Calculated properties

formula & symmetry & case & theory & remark & result \\
\hline
Bi3La4Te & P2/c & -1% (100) biaxial strain & HISS & - & atomic volume 35.5 A^3/atom \\
CaIn3 & Pm-3m & - & DFT (r2SCAN) & - & isotropic aggregate VP 3.445 km/s; transverse elastic wave velocity in the polycrystal 1.939 km/s; elastic Debye temperature θD 217.4 K \\
LiNOTi & Pmmn & - & PET-OMAD-S (machine-learned potential) & without LO-TO splitting & highest-frequency Γ mode without LO–TO splitting 660 cm^-1 \\
Al6As3In2Sb5 & P3m1 & -1% (0001) biaxial strain & TASK & - & calculated band gap 0.71 eV \\
Ag2BaSe3SnTe & P1 & - & DFT (LDA) & - & formation enthalpy -0.63 eV atom⁻¹ \\
Al2Ga3P4Sb & Imm2 & +4.5% (001) biaxial strain & GFN1-xTB (tight binding) & - & atomic volume 23.7 A^3/atom \\
antifluorite Mg2Ge & Fm-3m & +2% biaxial strain in the (111) plane & SCAN & - & atomic volume 22.2 A^3/atom \\
Cl2MnO2Sn2 & C2/m & uud spin arrangement & r2SCAN+rVV10 & - & maximum spin magnetic moment on a single atom 4.487 Bohr magnetons; energy relative to the solution from a ferromagnetic initial guess -8.274 meV per Mn atom \\
La3O7Pt2 & I4/mmm & - & DFT (r2SCAN) & - & crystal density 8.980 g/cm³; mean nearest-neighbor separation 2.158 Å; length of lattice vector a 4.031 Å; lattice parameter c 20.91 Å; Pt-site bond length averaged over the 6 nearest neighbours 2.104 Å \\
LaPdAs & P-6m2 & - & AM05 & without LO-TO splitting & highest-frequency Γ mode without LO–TO splitting 219 cm^-1 \\
Cu3Au-type Pt3Ti & - & uniaxial strain ε = -0.5% along [001] & DFT (r2SCAN) & - & average Fermi velocity 2.668 10⁵ m/s; E(ε) − E(0) 0.236 meV per atom; tension-positive uniaxial stress -1.099 GPa \\
GaMgZn & I4mm & - & PET-OMat-S (machine-learned potential) & doubtful: it relaxed to a cell whose proportions differ from the given one's by over 8%; without LO-TO splitting & highest-frequency Γ mode without LO–TO splitting 264 cm^-1 \\